Computed values

compound & space group & system & method & remark & result \\
\hline
SiGe & C2/m & (001) surface, 20.1 Å film, hydrogen-capped & PBEsol & - & smallest separation between two non-hydrogen atoms 2.345 Å \\
K₂AuCoO₄ & Amm2 & (010) surface, 8.8 Å film & HISS & - & maximum atom-resolved spin moment 1.780 μB \\
Al₄Se₃SCl₄ & P3m1 & - & PBEsol+D3 & - & electron effective mass 0.28 m_e \\
Hf7TaC6N2 & Cm & neutral Hf vacancy (site 7 of 7), 48-atom cell, from the pure elements & r2SCAN-L & doubtful: it includes the strain energy of another functional's geometry & energy of formation 6.70 eV \\
Al4Hf2ZrC6 & R-3m & Ga substituting for Al (site 1 of 2), 1 in 16 & HSE06 & - & substitution energy 1.09 eV \\
anti-PbCl2-type rubidium telluride & - & (001) surface, 10.9 Å film & HSE06 & - & average distance from each atom to its closest neighbor 3.537 Å; vertical distance between the film's topmost and bottommost nuclei 8.964 Å; shortest interatomic contact 3.484 Å \\
YAuBi2 & P4/mmm & neutral Y-on-Bi antisite, 32-atom cell & vdW-DF3-opt1 & - & density of states within about 0.4 eV of the Fermi energy 0.452 states/eV per atom \\
YbAuSb & P6₃mc & (10-10) surface, 12.1 Å film & r2SCAN+D4+SOC & - & computed E_gap 0.00 eV \\
La₂InGa₄Al₃ & P-4m2 & Ga-site Au (Au_{Ga}) (site 1 of 3), 1 in 12 & r2SCAN & - & a 4.495 Å; unit cell dimension c 10.59 Å; doped-site bond distance d_avg, averaged over the 4 nearest neighbours 2.545 Å; change in average atomic volume -0.229 % \\
In3Au2Sb3P2 & C2/m & - & r2SCAN & - & formation energy from the elements 0.01 eV atom⁻¹ \\
BaAuGe & P-6m2 & (11-20) surface, 11.1 Å film & PET-OMat-S (machine-learned potential) & - & γ_surf 0.61 J/m² \\
LaTl₅Te₄ & C2/m & (010) surface, 6.9 Å film & HSE06 & - & computed E_gap 1.18 eV \\
PdTl₂F₅ & P4/mmm & neutral F vacancy (V_{F}) (1-fold site), 32-atom cell, from the pure elements & r2SCAN & doubtful & energy of formation 2.96 eV \\
Pd₂F₅ & P-1 & F-site O (O_{F}) (site 2 of 3), 1 in 20 & AM05 & - & density of states within about 0.4 eV of the Fermi energy 0.553 states/eV per atom \\
YNi₄Ga₂Al & R-3m & (11-20) surface, 8.0 Å film & PBEsol & - & density of states within about 0.2 eV of the Fermi energy 0.633 states/eV per atom \\
Ni3InSnSe2 & R-3m & neutral Se interstitial, 28-atom cell, from the pure elements & PBEsol & - & energy of formation 2.71 eV \\
marcasite-type nickel diselenide & Pnnm & (001) surface, 3.6 Å film & PBEsol & - & density of states within about 0.2 eV of the Fermi energy 0.268 states/eV per atom \\
CuAgTlAlS₄ & I-4 & - & M08-SO & - & computed E_gap 3.35 eV \\
Ba₂UCoO₆ & Fm-3m & - & PBEsol & doubtful & density of states within about 0.4 eV of the Fermi energy 0.498 states/eV per atom; spin polarization ratio near the Fermi energy -63.16 % \\
Sr2Rh4GeSb3 & P-4m2 & neutral Rh-on-Sb antisite (4-fold site), 30-atom cell & SCAN+rVV10 & - & density of states within about 0.4 eV of the Fermi energy 0.619 states/eV per atom \\
RuPt5Ag4Cu4 & P1 & - & r2SCAN & - & formation energy from the elements 0.02 eV atom⁻¹ \\
AuAsTe & C2/m & (001) surface, 11.8 Å film & optB86b-vdW & doubtful: it includes the strain energy of another functional's geometry & γ_surf 0.56 J/m² \\
Nb3B2 & P4/mbm & Ga substituting for B, 1 in 12 & rev-vdW-DF2 & doubtful: it includes the strain energy of another functional's geometry & substitution energy 1.89 eV \\
NbVP & P31m & neutral Nb-on-vanadium antisite (Nb_{V}), 27-atom cell & PBEsol & - & density of states within about 0.4 eV of the Fermi energy 0.595 states/eV per atom \\